DFT results

Q: What does r2SCAN+D3(BJ) give for AlPSnS (space group P3m1)?
A: The energy of formation is -0.49 eV/atom.

Task: estimate the rSCAN result for FeGaPb (space group F-43m) (remark: not the ground state).
Answer: energy of formation 0.33 eV/atom

Task: estimate the r2SCAN+rVV10+SOC result for Sc6PtAuIn4 (space group I4/mmm).
Answer: energy of formation -0.74 eV/atom

Q: What does r2SCAN give for Be2CdZnTe2Se2 (space group Pmm2)?
A: The energy of formation is -0.61 eV/atom.